DFT results

Compound; Symmetry; Case; Functional; Remark; Result
HfZrTi6Mn4; I4/mmm; -; BEEF-vdW; -; "density of states within about 0.4 eV of the Fermi level 1.284 states/eV per atom; energy of mixing from ZrTi3Mn2 and HfTi3Mn2 in the P4/mmm structure -0.488 meV/atom"
MoOCl3; C2; neutral Cl vacancy (site 1 of 3), 30-atom cell, from the pure elements; HSE06 hybrid DFT; doubtful: it includes the strain energy of another functional's geometry; formation energy 2.83 eV
Ta2MoGe2Si4; C2; (001) surface plane, 19.8 Å thick film; DFT-LDA; doubtful: it includes the strain energy of another functional's geometry; surface energy 2.24 J/m²
CaCuAuSiSe4; C2; -; DFT (PBEsol); -; "mean distance from Au to its 2 nearest neighbours 2.472 Å; mean distance from Cu to its 2 nearest neighbours 2.353 Å"
Ca8BiSb5; I-4; Al on the Sb site (site 1 of 2), 1-in-10 replacement; HSE06 hybrid DFT; doubtful: it includes the strain energy of another functional's geometry; substitution energy 1.56 eV
Mn2Co3PtNi2; Cmmm; -; DFT (PBEsol); -; bulk modulus 213 GPa
Sr2IrPt3Ga4; P-4m2; neutral Ga-on-Pt antisite (4-fold site), 30-atom cell; MVS; -; density of states within about 0.4 eV of the Fermi level 0.430 states/eV per atom
Ca5N2SeS; Cm; -; DFT (PBEsol); -; volume 20.7 Å³ per atom
WRu5Al4; P4/mmm; -; r2SCAN meta-GGA; -; density of states within about 0.2 eV of the Fermi level 0.705 states/eV per atom
Ni6InSb; P-6m2; neutral antisite Sb on the Ni sublattice (site 1 of 2), 24-atom simulation cell; DFT (PBEsol); -; density of states within about 0.4 eV of the Fermi level 0.739 states/eV per atom
CoCu3Al6; P3m1; (11-20) surface plane, 4.1 Å thick film; HSE06 hybrid DFT; -; work function 4.57 eV
HfMn2; P63/mmc; (10-10) surface plane, 8.4 Å thick film; r2SCAN meta-GGA; doubtful; "density of states within about 0.2 eV of the Fermi level 0.904 states/eV per atom; spin polarisation near the Fermi level 3.77 %; largest spin moment on one atom 3.656 μB"
YRu2GeSi; I4mm; -; r2SCAN-L; -; density of states within about 0.2 eV of the Fermi level 0.490 states/eV per atom
Nb4W2RuCu; R-3m; neutral W vacancy defect, 32-atom cell, μi = μi(pure element); DFT (PBEsol); -; formation energy 1.48 eV
IrCo10Ni3; P3m1; -; SOGGA; doubtful: it includes the strain energy of another functional's geometry; formation energy 0.05 eV per atom
GaO; Immm; (010) surface plane, 7.9 Å thick film; r2SCAN+D3(BJ); -; calculated band gap 2.70 eV
La3ScO6; R3; -; r2SCAN meta-GGA; -; formation energy -3.72 eV per atom
Cd2HgSSe2; I-4m2; (100) surface plane, 8.5 Å thick film; PBEsol+D3; -; electron affinity 4.49 eV
stannite-type Cu2ZnGeTe4; -; Pd on the Cu site, 1-in-10 replacement; r2SCAN meta-GGA; -; "lattice constant a 6.034 Å; lattice constant c 12.00 Å; mean distance from the doped site to its 4 nearest neighbours 2.603 Å; change in volume per atom 0.270 %"
BaAg2SiSe2Te2; Fmm2; (110) surface plane, 7.3 Å thick film; HISS; -; electron affinity 3.32 eV
HfIrSb; P-42m; -; r2SCAN meta-GGA; -; "lattice constant a 6.413 Å; lattice constant c 6.233 Å; density 12.76 g/cm³; mean distance to the nearest neighbour 2.735 Å; mean distance from Hf to its 4 nearest neighbours 2.738 Å"
L12 VCo3; -; Pd on the Co site, 1-in-24 replacement; vdW-DF-cx; -; density of states within about 0.4 eV of the Fermi level 1.010 states/eV per atom
MgCu2In; P63/mmc; Ni on the Cu site, 1-in-12 replacement; DFT (PBEsol); -; substitution energy -0.13 eV
InGa4P4Sb; Imm2; (100) surface, 6.0 Å film; HISS; -; ionization potential 5.85 eV
SrAgBi; P63mc; (11-20) surface plane, 4.9 Å thick film; HSE06 hybrid DFT; -; calculated band gap 0.62 eV
InAl4P2As3; I-4m2; Cd on the In site, 1-in-5 replacement; r2SCAN meta-GGA; -; "lattice constant a 3.995 Å; lattice constant c 28.67 Å; mean distance from the doped site to its 4 nearest neighbours 2.600 Å; change in volume per atom -0.073 %"
Hf2TiRu6Fe3C3; C2/m; -; PET-OMat-S (machine-learned potential); -; "transverse speed of sound in a polycrystal 3.793 km/s; elastic Debye temperature 538.0 K"
Sb6Se4S2Te3; P-1; -; r2SCAN+D3(BJ); -; formation energy -0.19 eV per atom
Co2PdNi4; R-3m; (11-20) surface plane, 3.8 Å thick film; r2SCAN meta-GGA; -; calculated band gap 0.00 eV
powellite (CaMoO4); -; Cr on the Ca site, 1-in-4 replacement; r2SCAN+rVV10; -; "net spin moment of the cell 4 μB; largest spin moment on one atom 3.241 μB"
TaCo; Cmcm; (110) surface plane, 4.2 Å thick film; HSE06 hybrid DFT; doubtful: it includes the strain energy of another functional's geometry; surface energy 2.61 J/m²
ZrTaC2; P3m1; neutral antisite Zr on the Ta sublattice (site 1 of 3), 36-atom simulation cell; MS-PBEl; -; density of states within about 0.4 eV of the Fermi level 0.255 states/eV per atom